Calculated properties

monoclinic CoMo5 (C2/m) by r²SCAN → density of states within about 0.2 eV of the Fermi level 0.836 states/eV per atom
orthorhombic CoHfMnPt (Pmmm), +0.5% biaxial strain in the (001) plane by r2SCAN-L → density of states within about 0.2 eV of the Fermi level 0.480 states/eV per atom, mean Fermi velocity 3.914 10⁵ m/s, spin polarisation near the Fermi level -80.85 %, largest spin moment on one atom 3.282 μB